Al<sub>6</sub>Ca<sub>2</sub>SrC<sub>6</sub>(2-1-11) surface (space group P-31m), slab: large | the study of adsorption in HSE06+D4 (starting from r²SCAN's structures) | adsorption energy of H by HSE06+D4 -0.20 eV
RhIn<sub>2</sub>Ni<sub>4</sub>SbO<sub>12</sub> (space group R3) | r²SCAN+U | formation energy -1.38 eV/atom
FeAl(AsO4)2 (space group C2), neutral O vacancy | r²SCAN+U | change of the net moment by a vacancy 0.00 μB
IrPS (space group P213) | DD-r²SCANH with spin-orbit coupling | calculated band gap 2.46 eV